Simulation summary

amorphous In-Ga-Zn-O (In:Ga:Zn = 1:3:6), Ga atom (bonded to 4 O; 3.97 Å from the defect) at an O vacancy (charge 0; the missing O was bonded to 2 Ga and 2 Zn; nearest metals Ga at 1.5 Å, Zn at 1.6 Å, Zn at 2.3 Å, Ga at 2.7 Å and Ga at 3.5 Å) | r2SCAN (remark: not checked against measurements; a learned potential made the glass; with the core hole its sign may differ) | initial-state Ga 1s binding-energy shift (relative to its element's mean in the defect-free film) 0.27 eV | initial-state Ga 1s binding-energy shift (relative to the same atom without the defect) -0.08 eV
amorphous GaZnO_x (Ga/Zn = 1/5), O atom (neighbours Zn at 1.97 Å (which has 4 O), Zn at 2.00 Å (3 O), Zn at 2.06 Å (4 O), Zn at 2.16 Å (4 O); 1.76 Å from the defect) at an O vacancy holding one H (charge -1; as H on metal; the missing O was bonded to 1 Ga and 3 Zn; nearest metals Ga at 1.7 Å, Zn at 1.8 Å, Zn at 2.3 Å, Zn at 2.6 Å and Zn at 3.1 Å) | r2SCAN ΔSCF (remark: not checked against measurements; a learned potential made the glass; it may ionize in a larger cell; metals trap two of the electrons, and in HSE06 such forms are almost never as stable as charge +1; without the cell's charged background, about 0.2 eV higher per unit of positive charge) | core-level O 1s binding-energy shift (relative to its element's mean in the defect-free film) -0.88 eV
polar orthorhombic (Pca21) ZrO2 with C on 3.12% of the anion sites and compensating vacancies on 3.12% of the O sites, stress-free, Zr32C2O60 cell, single domain, axis 1 the long one and 3 along the polarization as counted from fluorite | LDA (remark: not checked against measurements) | elastic constant C44 70 GPa | elastic constant C55 75 GPa | elastic constant C66 104 GPa
S substituting for Ir at the Σ3 (112)[1-10] symmetric tilt grain boundary in CsCl-type IrAl, substituting on the most compressed Ir site, one solute atom per 0.88 nm² | r2SCAN (remark: not checked against measurements) | segregation energy from a substitutional site in bulk IrAl (negative if bound) -0.54 eV
ordered Hf$_{0.5}$Zr$_{0.5}$O$_{2}$ (space group #2), palladium interstitial defect, an ordered alloy | HSE06 (remark: a lower state may be missing; less sure for a partly filled d or f shell; a charge may not be stable; the host's gap may be too narrow; this method missed its lab check) | transition level above valence band (+3/+2) 0.26 eV | transition level below conduction band (+3/+2) 5.18 eV | transition level above valence band (+2/+1) 3.02 eV | transition level below conduction band (+2/+1) 2.43 eV | transition level above valence band (+1/0) 3.13 eV | transition level below conduction band (+1/0) 2.32 eV
AlI$_{3}$ adsorbed on the Al-terminated (110) face of Al$_{3}$Ta after preadsorption of 8.6 CH$_{3}$O species per nm², 1.4 nm² cell | RPBE//rev-vdW-DF2 (remark: the same calculation in rev-vdW-DF2 missed its lab check on clean surfaces; an adsorbed state may be short-lived; the layer has a lower arrangement that the search missed) | adsorption energy (negative if bound) 0.19 eV
cubic Y$_{2}$O$_{3}$ (space group #206), substitutional zirconium on the yttrium site, on the Y site with 6 O neighbours at a mean 2.28 Å, net spin 1 μB at charge 0 and 0 μB at charge -1, in a metastable form at charge 0 | DD-r2SCAN (remark: such barriers missed their lab check, and real ones can be far lower) | classical capture barrier from the configuration-coordinate curves (electron capture at charge 0) 0.03 eV | Marcus capture barrier (electron capture at charge 0) 0.03 eV
the aqueous cleavage of the Ga-As bond of Ga(OH)2(H2O)-AsH2 (a cluster model of GaAs) by HF, 6 further explicit waters, etchant at 1 mol/L, a path on which the metal first binds the new group | ωB97M-V/C-PCM//B3LYP-D4 (remark: this method missed its lab check; the metal has fewer neighbors than in many solids, so may react far more easily than its film; the metal may hold too few waters; ωB97M-V's barriers on metals are below measured ones) | Gibbs energy barrier at 25 °C (largest rise from the reactants or any minimum reached first) 92.9 kJ/mol | log10 of the Eyring rate per bond in s⁻¹ (25 °C, 1 mol/L of etchant) -3.5
luzonite Ga$_{0.75}$Al$_{0.25}$As, substitutional tin on the arsenic site, an ordered alloy | r2SCAN with HSE06 band edges (remark: unreliable, as a larger cell changes the relaxation energy greatly; this method missed its lab check on levels) | relaxation energy (electron capture at charge 0) 0.21 eV | mean phonon energy (electron capture at charge 0) 32 meV
β-Ga$_{2}$O$_{3}$ (space group #12), indium–sulfur complex ($\mathrm{In_{Ga}}$–$\mathrm{S_{O}}$), charge +1, spin 1/2, on the O site with 3 Ga at a mean 1.91 Å and the Ga site with 6 O at a mean 2.00 Å, about C1 symmetry, nucleus: In with 5 O at 2.06 to 2.18 Å and 1 S at 2.53 Å, part of the defect, 2.53 Å from the atom with the most spin | HSE06 (remark: this charge is never the stable one; the isotropic part lacks core polarization) | isotropic ¹¹⁵In hyperfine coupling a 65.9 MHz | axial ¹¹⁵In hyperfine coupling b (A∥ = a + 2b) 23.0 MHz
Ti-doped polar orthorhombic ZrO$_{2}$ (Pca2₁) with Ti on 12.5% of cation sites, (001) film at -2% biaxial strain, one quasi-random Zr28Ti4O64 cell, uniform polarization reversal with the polar and spacer layers swapping roles | r2SCAN+rVV10 (remark: not checked against measurements) | switching barrier 48.6 meV per formula unit | energy of the reversed state relative to the start, with the dopants left in place 0.4 meV per formula unit | spontaneous polarization (half the charge switched along c) 62.2 μC/cm²
amorphous InGaO_x (In/Ga = 1/5), O atom (bonded to 3 Ga; 2.69 Å from the defect) at interstitial H (charge -1; as a hydroxyl; nearest metals Ga at 2.2 Å, Ga at 2.3 Å, Ga at 2.3 Å, Ga at 2.6 Å and Ga at 2.7 Å) | r2SCAN (remark: such values missed their lab check; a learned potential made the glass; metals trap two of the electrons, and in HSE06 such forms are almost never as stable as charge +1; includes a lasting rearrangement of the glass) | quadrupole coupling C_Q of ¹⁷O 5.92 MHz | field-gradient asymmetry η 0.30
amorphous In-Ga-Zn-O (In:Ga:Zn = 5:1:3), metal with a share of the trapped electrons at an O vacancy holding one H (charge -1; with two electrons trapped on metals) | LAK on r2SCAN geometries (remark: such values missed their lab check; a learned potential made the glass; most sites may ionize in a larger cell; most sites are probably less stable than at charge +1) | size of the quadrupole coupling C_Q of ⁷¹Ga (mean over 4 sites where that is Ga) 16.4 MHz | size of the quadrupole coupling C_Q of ⁷¹Ga (lowest of 4 sites where that is Ga) 14.1 MHz | size of the quadrupole coupling C_Q of ⁷¹Ga (highest of 4 sites where that is Ga) 19.2 MHz | scatter (1σ) of the size of the quadrupole coupling C_Q of ⁷¹Ga (over 4 sites where that is Ga) 2.2 MHz
gaseous Cu(nacnac)(PF3)⁺, doublet, cation of: (N,N'-dimethyl-2,4-pentanediiminato)(trifluorophosphine)copper | ωB97X-D3(BJ) | Hirshfeld charge on the Cu atom 0.36 e | Hirshfeld charge on the N,N'-dimethyl-2,4-pentanediiminato ligand 0.51 e | Hirshfeld charge on the trifluorophosphine ligand 0.12 e | Hirshfeld spin population on the Cu atom 0.03 | Hirshfeld spin population on the N,N'-dimethyl-2,4-pentanediiminato ligand 0.97 | Hirshfeld spin population on the trifluorophosphine ligand 0.00
hydroxylated anatase TiO$_{2}$(001) with 4.7×10¹⁴ cm⁻² terminal OH groups, reaction O-H* + O-Ti(OMe)3* → (O)2Ti(OMe)2* + MeOH (later ligand exchange; following O-H* + Ti(OMe)4 → O-Ti(OMe)3* + MeOH; the grafted Ti is bonded to one O and one OH of the surface), 1.28 nm² cell | r2SCAN+rVV10 (remark: this method missed its lab check on barriers; may be largely strain; other bonds change too) | overall barrier (largest rise from any state to a later one, desorption included) 1.16 eV
O-covered Mo(110) (0.50 ML, threefold sites, 2×1), C atom (in CH3; bonded to 3 H, and to 3 Mo of the surface) of the adsorbed product of the step InMe3 → InMe2* + Me*, coverage 0.89 per nm² | r2SCAN ΔSCF on r2SCAN+rVV10 geometries (remark: its lab check passed, but had no case like this; the product may have lower forms) | core-level C 1s binding energy (from the Fermi level, calibrated to one measured line) 283.80 eV
single interstitial Sb atom in a-Si$_{3}$N$_{4}$, mean over cells' lowest sites | r2SCAN (remark: not checked against measurements; a learned potential made the glass; the guest binds to a flaw of the glass in some cells; charge or spin leaves the guest in some cells) | transition level above valence band (0/-1) 1.82 eV
Ge(111), with one H on each top Ge atom, etch step (*Ge)GeHCl2 + HF(g) + H2O(g) → *GeH + GeHCl2F(g) + H2O(g) (HF breaking the last Ge-Ge back bond, with H2O as the proton's relay), 1.25 nm² cell | transition-state theory on r2SCAN+rVV10 (remark: this method missed its lab check on barriers; a lower path may exist) | log10 of the rate constant of crossing the barrier in s⁻¹ (from the adsorbed state, 25 °C) -23.1 | log10 of the rate constant of crossing the barrier in s⁻¹ (from the adsorbed state, 250 °C) -8.4 | log10 of the rate constant of crossing the barrier in s⁻¹ (from the adsorbed state, 600 °C) -0.6
surface reaction CH$_{3}$CCHC_ads → CH$_{2}$CCHC_ads + H_ads on single-crystal Rh(100) | r2SCAN+rVV10//rev-vdW-DF2 (remark: the same calculation in rev-vdW-DF2 missed its lab check) | activation barrier from the adsorbed reactant 0.60 eV
monoclinic HfO2 (space group P21/c), interstitial Fe, in its lowest form at each charge | r2SCAN (remark: not checked against measurements) | relaxation volume (charge +3, Fermi level at the valence band top) 6.8 Å³ | relaxation volume (charge +3, Fermi level at the conduction band bottom) 9.4 Å³
decomposition of adsorbed CHCC to adsorbed CHC and adsorbed atomic carbon on Al-terminated NiAl(100) | optB88-vdW//rev-vdW-DF2 (remark: not checked against measurements) | reaction energy (each species adsorbed separately) -0.11 eV
the reaction SiH3N(CH3)2* → SiH2N(CH3)2* + H* on Si-terminated IrSi(011) (axes b < a < c) precovered with 3.8 N(CH3)2 per nm², 1.57 nm² cell | harmonic transition-state theory on r2SCAN+rVV10//rev-vdW-DF2 (remark: the same calculation in rev-vdW-DF2 missed its lab check on clean surfaces' barriers; the layer rearranges into a higher form than its reference, and a lower one may exist; any barrier to entering the layer is left out; may be too fast, as any rise to the separated fragments isn't counted) | log10 of the reaction probability per collision from the gas (300 °C, if the layer doesn't block it) -2.8
diamond(111) face saturated with one H per topmost C atom, Cl atom (in Cl3Hf; bonded to Hf; one of 3 alike) of the adsorbed product of the step C-H* + HfCl4 → C-HfCl3* + HCl, coverage 1.14 per nm² | HSE06 ΔSCF on r2SCAN+rVV10 geometries (remark: not checked against measurements; the product may have lower forms) | core-level Cl 2p3/2 binding-energy shift (relative to Cl bonded to Hf in gaseous HfCl4) -2.33 eV
monoclinic (P21/c) HfO2 with La on 3.12% of the cation sites and H on 1.56% of the anion sites, stress-free, one quasi-random Hf31LaO63H cell | HSE06 on r2SCAN+rVV10 geometries (remark: not checked against measurements) | highest filled level relative to the polar Pca21 phase's (aligned at the anions) 0.05 eV | lowest empty level relative to the polar Pca21 phase's (aligned at the anions) -0.10 eV